Computed values

compound  case  theory  remark  n-type Schottky barrier with polarisation pointing away from the interface [eV]  Φ_n (P pointing toward the interface) [eV]  hole barrier height for polarization directed away from the interface [eV]  p-type SBH (polarization into the interface) [eV]
a shorted capacitor of polar (Pca21) HfO2 (111) between N-ended MoN(0001) electrodes  6 cation planes thick, NiAs-type MoN strained to fit the film, abrupt single-domain model, polarization counted from cubic fluorite  PBEsol on r2SCAN+rVV10 geometries  the same calculation in HSE06 missed its lab check; the electrode is strained by up to 5.9%; an electrode reconstructed  2.95  2.76  1.38  1.57
Pt(001)/P4mm-PbTiO3(001)/Pt(001) junction in short circuit  13 cation planes thick, ending in TiO2, fcc Pt strained to fit the film, abrupt single-domain model  PBEsol on r2SCAN+rVV10 geometries  the same calculation in HSE06 missed its lab check; a band edge is near the Fermi level in r2SCAN+rVV10, so carriers may spill into the film  0.62  0.10  1.05  1.57
short-circuited Al(111)/wurtzite Al0.67Sc0.33N(0001)/Al(111) capacitor  8 cation planes thick, ordered alloy with zigzag chains of the rarer cation, fcc Al strained to fit the film, abrupt single-domain model, with 1 N removed and 1 O added for each outermost cation at its top interface, polarized toward the top interface  r2SCAN+rVV10  the same calculation in HSE06 missed its lab check; an electrode reconstructed; carriers spilled into the film in r2SCAN+rVV10, so barriers and fields reflect a pinned band edge, not the interface  0.70  -0.47  2.30  3.48
TiN/o-ZrO2/TiN stack in short circuit ((001)-oriented Pca2_1 film, Ti-terminated (111) electrodes)  t_FE = 6 cation layers, B1-TiN strained to the FE lattice, abrupt monodomain model, P vs. cubic fluorite  TASK on r2SCAN+rVV10 geometries  the same calculation in HSE06 missed its lab check; the film is so thin that its interfaces distort its middle  0.77  0.38  4.28  4.68
ferroelectric Pca2_1 Hf0.5Zr0.5O2(111) film sandwiched between Ru(0001) electrodes under short-circuit conditions  6 cation planes thick, ordered alloy, hcp Ru strained to fit the film, abrupt single-domain model, polarization counted from cubic fluorite, with 1/2 O removed and 1/2 N added for each outermost cation at its top interface, polarized toward the top interface  PBEsol with a finer k-mesh on r2SCAN+rVV10 geometries  the same calculation in HSE06 missed its lab check  1.51  1.40  2.50  2.62
wurtzite-phase GaN (0001) layer between two grounded Zr-terminated ZrN (111) contacts  monodomain ferroelectric 8 cation layers thick, rocksalt-structured ZrN strained to be commensurate with it, sharp interfaces  PBEsol with a finer k-mesh on r2SCAN+rVV10 geometries  the same calculation in HSE06 missed its lab check; carriers spilled into the film in r2SCAN+rVV10, so barriers and fields reflect a pinned band edge, not the interface; in GaN, electron barriers came out too high and hole barriers too low  -0.89  0.57  2.76  1.30
short-circuited Pt(001)/wurtzite Al0.67Sc0.33N(0001)/Pt(001) capacitor  MFM stack with abrupt interfaces, single-domain FE of 8 cation layers, lower-fraction cation in ordered zigzag chains, FCC platinum strained to the FE lattice  r2SCAN+rVV10  the same calculation in HSE06 missed its lab check; the electrode is strained by up to 5.8%  1.83  2.03  1.36  1.16
TiN/o-Hf0.5Zr0.5O2/TiN stack in short circuit ((001)-oriented Pca2_1 film, Ti-terminated (111) electrodes)  cation-ordered monodomain film of 6 cation layers, rocksalt TiN electrodes strained to the film lattice, sharp interfaces, P relative to cubic fluorite  RPBE on r2SCAN+rVV10 geometries  the same calculation in HSE06 missed its lab check; the film is so thin that its interfaces distort its middle; the film became distorted at an interface  0.69  0.38  3.37  3.69
a shorted capacitor of polar (Pca21) HfO2 (111) between Si-ended NiSi2(111) electrodes  6 cation planes thick, fluorite-type NiSi2 strained to fit the film, abrupt single-domain model, polarization counted from cubic fluorite  HSE06 band edges on the r2SCAN+rVV10 line-up  this method missed its lab check; the electrode is strained by up to 6.5%  1.69  2.17  4.47  3.99
Pt(001)/P4mm-BaTiO3(001)/Pt(001) junction in short circuit  9 cation planes thick, ending in TiO2, fcc Pt strained to fit the film, abrupt single-domain model, polarity named as it started  PBEsol with a finer k-mesh on r2SCAN+rVV10 geometries  the same calculation in HSE06 missed its lab check; the film is so thin that its interfaces distort its middle; the film lost most of its polarization as it relaxed; carriers spilled into the film in r2SCAN+rVV10, so barriers and fields reflect a pinned band edge, not the interface  -0.03  -0.07  1.80  1.85
polar orthorhombic ZrO2(001) thin film (space group Pca2_1) with cobalt-terminated CoSi2(001) top and bottom electrodes shorted together  8-cation-plane slab, CoSi2 in the fluorite structure epitaxially strained to the slab, atomically abrupt contacts, no domain walls, zero of polarization at cubic fluorite  PBEsol on r2SCAN+rVV10 geometries  the same calculation in HSE06 missed its lab check  1.26  2.26  2.61  1.60
wurtzite-phase Al0.75Sc0.25N (0001) layer between two grounded N-terminated TaN (111) contacts  ferroelectric: 8 cation layers, single domain, ordering: zigzag minority-cation chains, electrodes: rock-salt TaN strained to the ferroelectric, interfaces: abrupt  r2SCAN+rVV10  the same calculation in HSE06 missed its lab check; an electrode reconstructed  1.75  2.21  2.50  2.04